[r2SCAN on HSE06 geometries] 4H-SiC (P63mc), C on Si's site next to a vacancy of Si, 4H polytype, charge -2, spin 1, on the hexagonal site of Si and the quasi-cubic site of Si, about C1 symmetry, nucleus: C with 4 Si at 1.87 to 1.90 Å, 2.92 Å from the atom with the most spin, mean of 2 alike (remark: in a test radical the isotropic part was over 25% off the all-electron value): isotropic ¹³C hyperfine coupling constant = 11.4 MHz, axial component b of the carbon-13 hyperfine tensor (A∥ = a + 2b) = 1.83 MHz
[DFT-r2SCAN] F in place of O in the a-SiO2 stack between TaN(001) electrodes, with an added 4.0 O/nm², 2.5 Å from the outermost atomic plane of the electrode at interface 1, coordinated by 1 Si and 1 Ta, 8.0×10¹³ cm⁻² (remark: one site in one model): defect-induced gain in Bader electrons of the electrode = 0.51, shortest bond length of the F atom, to Si = 1.62 Å, Bader charge of the F atom = -0.88 e
[PBEsol on rescaled r2SCAN geometries] aluminum (No. 225), freestanding 1.15 nm (111) film, slab of 5 atomic layers, ordered H adlayer (7.3 atoms/nm²) on the top surface: density of states at the Fermi energy per conductor atom = 0.445 states/(eV atom)
[DFT-r2SCAN] vacancy-compensated Gd-doped Hf0.5Zr0.5O2 (monoclinic, P21/c) with 6.25% Gd on cation sites and 1.56% vacancies on O sites, epitaxially strained to the (001) plane of the polar phase at -2% biaxial strain, in its own lowest-energy orientation, single Hf15Zr15Gd2O63 SQS (remark: not checked against measurements): shortest pseudocubic lattice parameter = 4.969 Å, second-longest pseudocubic lattice parameter = 5.178 Å, largest pseudocubic lattice parameter = 5.421 Å
[r2SCAN+rVV10] CF4 adsorbate on a clean TiSi2(001) substrate (C54 phase), non-dissociative adsorption, θ = 0.64 nm⁻² (remark: the thin slab distorts; the surface is metastable, as it has a lower form): surface distortion energy = 0.01 eV, deformation energy of the adsorbate = 0.03 eV, interaction energy of the strained adsorbate and surface in the distortion/interaction analysis = -0.35 eV, nonlocal dispersion component of E_ads = -0.17 eV, ΔZPVE upon adsorption = 0.01 eV, highest harmonic wavenumber of the adsorbate = 1271 cm^-1
[r2SCAN+rVV10//rev-vdW-DF2] reaction Mo((CH3)3CN)(N(CH3)2)2* → Mo((CH3)3CN)(N(CH3)2)* + N(CH3)2* on Mo(111) (remark: this method puts whole depositions too far uphill): reaction energy relative to isolated adsorbed species, without coadsorbate interactions = -0.89 eV
[transition-state theory with Eckart tunneling on PW6B95-D3(BJ)//ωB97X-D3(BJ)] bimolecular oxidative-addition reaction between RhCl(PF3)(g) and SiH4(g) producing RhH(SiH3)Cl(PF3)(g) (remark: the same calculation in ωB97M-V missed its lab check on rates; needs a change of spin, so may be far slower; may be far slower at low pressure; a path in another spin may be far faster): log10(k∞/cm³ molecule⁻¹ s⁻¹) at 100 °C on the triplet surface = -19.7, log10(k∞/cm³ molecule⁻¹ s⁻¹) at 200 °C on the triplet surface = -18.1, log10(k∞/cm³ molecule⁻¹ s⁻¹) at 300 °C on the triplet surface = -17.1, log10(k∞/cm³ molecule⁻¹ s⁻¹) at 400 °C on the triplet surface = -16.3
[DFT-r2SCAN] a regular O atom near the interface of amorphous Al2O3 on amorphous InGaZn4O7, 3.8 Å into the amorphous InGaZn4O7 from interface 2, total charge +1, reaction: among the atoms of O-H, a step that breaks Zn-O, Zn-O and O-H and forms Zn-O and O-H (remark: one path at one site in one model; a more direct path may be much lower; not checked against measurements): forward activation energy = 1.14 eV, reverse barrier = 0.68 eV
[DFT-r2SCAN] zinc-blende CdS (F-43m), interstitial Cr (remark: a lower state may be missing): number of unpaired electrons in the +3 charge state = 3, number of unpaired electrons in the +2 charge state = 4, number of unpaired electrons in the +1 charge state = 5, m_loc(Cr), q = +3, PAW-sphere projection = 2.72 μ_B, m_loc(Cr), q = +2, PAW-sphere projection = 3.31 μ_B, m_loc(Cr), q = +1, PAW-sphere projection = 3.74 μ_B
[r2SCAN+rVV10] thiophene adsorbed on bare anatase TiO2(101), coverage 0.86 per nm², intact: net QTAIM charge of the adsorbate = 0.08 e, vacuum level shift ΔE_vac due to adsorption = -0.41 eV
[r2SCAN on r2SCAN+rVV10 geometries] hydroxylated α-cristobalite SiO2(101) (single silanols, 4.9 OH/nm²), surface O atom (bonded to H and Si, and to Hf of the adsorbate; level with the adsorbate-free surface's top heavy atom) beside the adsorbed product of the step Hf-O-H* + SiH3(NiPr2) → Hf-O-SiH3* + HNiPr2 (earlier: HfCl4 binds at O-H and loses Cl as HCl, then H2O replaces the grafted group's Cl with OH, releasing HCl (three times)), 0.61 nm⁻² coverage (remark: the product may have lower forms): net Bader charge of the oxygen atom in the ground state = -1.48 e, net Bader charge of the core-ionized oxygen atom, core-hole charge included = -0.89 e
[r2SCAN-D4//PBE0-D3(BJ)] the gas-phase reaction Ti(OMe)4(OH2) → Ti(OMe)4 + H2O (remark: not checked against measurements): enthalpy of bond dissociation at 298 K = 37.6 kJ/mol
[B3LYP-D4/C-PCM] the first transition state in the aqueous cleavage of the Y-O bond of Y(OH)2(H2O)-OY(OH)2(H2O) (a cluster model of Y2O3) by H2O2 (keeping its O-O bond), 3 further explicit waters, etchant at 1 mol/L, a path on which the metal first binds the new group; at this point: Y-O forms: Y–O_LG distance (LG: leaving group) = 2.311 Å, imaginary-mode frequency νi (magnitude) = 105 cm^-1, yttrium–oxygen separation along the forming bond = 3.008 Å, angle θ between the incipient bond and the bond to the leaving group (LG) = 123 deg
[HSE06 on r2SCAN+rVV10 geometries] 5-layer stack of WS2 in AbA BaB CbC BaB AbA stacking, site order: bottom to top, uppercase = anion (remark: not checked against measurements): valence-band maximum (VBM) at Γ vs. vacuum above the slab = -5.543 eV, contribution of layer 1 from the bottom to the valence band maximum = 6 %, contribution of layer 2 from the bottom to the valence band maximum = 26 %, contribution of layer 3 from the bottom to the valence band maximum = 35 %, contribution of layer 4 from the bottom to the valence band maximum = 26 %, contribution of layer 5 from the bottom to the valence band maximum = 6 %
[RPBE on rescaled r2SCAN geometries] rhodium (No. 225), H interstitial, most stable position, H coordination: 6 Rh, H source: H2(g): dissolution energy neglecting zero-point vibrations = 0.35 eV, heat of solution with the ZPE correction calculated in r2SCAN = 0.34 eV
[DFT-HSE06] α-Al2O3 (R-3c), F on O's site next to interstitial H, charge -1, spin 1/2, about C1 symmetry, nucleus: Al with 5 O at 1.85 to 2.13 Å, with the most spin (remark: this charge is never the stable one; the isotropic part lacks core polarization): ²⁷Al principal hyperfine constant Aii (smallest in magnitude) = 927 MHz, intermediate-magnitude principal value of the ²⁷Al hyperfine tensor = 929 MHz, aluminum-27 A-tensor principal value with the largest magnitude = 1020 MHz
[DFT-r2SCAN] zirconium nitride (No. 225), Mn_i diffusion: Bader charge on Mn at the saddle point = -0.03 e, transition-state manganese magnetic moment = 0.0 μ_B, defect relaxation volume in the saddle-point configuration = 17.3 Å³, closest Mn-N contact in the saddle-point configuration = 1.86 Å, closest Mn-Zr contact in the saddle-point configuration = 2.00 Å
[DFT-r2SCAN] InGaZnO4 in a low-density amorphous state at 5.24 g/cm³, H atom (of a hydroxyl; nearest O at 0.986 and 1.92 Å; its O has Zn at 2.12 Å (which has 4 O), In at 2.29 Å (5 O), In at 2.60 Å (6 O)) at interstitial H (charge +1; as a hydroxyl; nearest metals Zn at 2.6 Å, Zn at 2.6 Å, In at 2.8 Å, In at 2.9 Å and Ga at 3.2 Å) (remark: such values missed their lab check, which had only other elements; a learned potential made the glass): ²H quadrupole coupling constant C_Q = 0.237 MHz, ηQ = 0.02
[harmonic transition-state theory on rev-vdW-DF2] RuH2(PF3)2(a) → RuH(PF3)2(a) + H(a) on the Ru(0001) facet (remark: this method missed its lab check on barriers; a ligand is bound by another atom than usual): log10 k_fwd (s⁻¹) at 200 °C = 12.0, log10 k_fwd (s⁻¹) at 300 °C = 12.2, log10 k_fwd (s⁻¹) at 400 °C = 12.4
[DFT-HSE06] interstitial O in amorphous In-Ga-Zn oxide (In:Ga:Zn = 4:2:3), at a site where it rests at charge 0 as a peroxide ion, with O bonded to Ga at 1.96 Å, Zn at 2.07 Å, and O bonded to Zn at 2.19 Å, In at 2.29 Å, In at 2.37 Å (remark: a learned potential made the glass; not checked against measurements, and a related check on crystals missed; the RPA puts such levels lower in energy; one site in one model): Ec − ε(2-/0) = 0.44 eV
[DFT-r2SCAN] Si (Fd-3m), B on Si's site at the Lomer edge dislocation, Burgers vector 1/2⟨110⟩, line along ⟨110⟩, glide plane (001), core structure: 5/7 ring, one defect per 15.4 Å of line (remark: this method missed its lab check; the crystal between the cell's cores is strongly sheared): segregation energy to the dislocation with EF at VBM + 0.21 eV, sign chosen so that positive means attraction = 0.85 eV, segregation energy to the dislocation with EF at VBM + 0.54 eV, sign chosen so that positive means attraction = 0.85 eV
[LC-ωPBE-D3(BJ)/SMD//B3LYP-D4] wet-etch step in which aqueous OH⁻ cleaves Si(OH)2F-F at the Si-F bond, plus 3 explicit H2O, etchant conc. 1 M, proceeding associatively (remark: this method missed its lab check): overall free-energy barrier ΔG‡ (25 °C, largest climb from the reactants or any earlier minimum) = 55.5 kJ/mol, common logarithm of the transition-state theory (TST) rate per bond per second in 1 molar etchant at 25 °C = 3.1
[transition-state theory on r2SCAN+rVV10] pristine (100) surface of TiN, reaction [C4H12NSi]* + Zr(NMe2)4 → NMe2* + [C4H12NSi]Zr(NMe2)3* (Zr(NMe2)4 = tetrakis(dimethylamido)zirconium) at a full inhibitor layer of bis(dimethylamino)dimethylsilane (bound by SiMe2(NMe2)2 → SiC4H12N* + C2H6N*; 1.1 per nm²), A = 1.78 nm², P = 10 Pa (remark: not checked against measurements; a higher saddle may lie on the way; from a constrained structure, not a true saddle; other bonds change too; with estimated vibrations): log kb (base 10, backward reaction, s⁻¹) at 250 °C = 0.9
[RPBE on r2SCAN+rVV10 geometries] (0001)-oriented wurtzite Al0.67Sc0.33N between short-circuited nitrogen-terminated ZrN(111) electrodes, film thickness 8 cation planes, less abundant cation ordered in zigzag chains, rock-salt-structured ZrN strained in-plane to match the film, atomically sharp interfaces, single-domain state (remark: the same calculation in HSE06 missed its lab check; an electrode reconstructed): conduction-band offset from the electrode Fermi level (P away from the interface) = 1.86 eV, electron Schottky barrier height with polarization pointing toward the interface = 1.14 eV, EF − EV at the interface that the polarisation points away from = 0.93 eV, p-type Schottky barrier with polarisation pointing towards the interface = 1.64 eV